Q: What does WC give for Al₂BP₃ (space group I4̄m2, no. 119) (remark: doubtful: it includes the strain energy of another functional's geometry)?
A: The energy of formation is -0.33 eV per atom.

Task: estimate the AM05 result for MnRu₂Al (space group R3̄m, no. 166) (remark: doubtful: it includes the strain energy of another functional's geometry).
Answer: energy of formation -0.34 eV per atom